DFT results

Crystal  Method  Remark  Calculated insulator bandgap E_g [eV]
amorphous Ga2Zr2O7 on Si  dielectric-dependent PBE0  a learned potential made the glass; this method failed its lab check  5.648